DFT results

| Crystal | Space group | Method | Remark | Orientationally averaged effective hole mass (harmonic average) [m₀] |
|---|---|---|---|---|
| CsRb₂InCl₄ | P2/m, no. 10 | PBEsol | doubtful | 2.085 |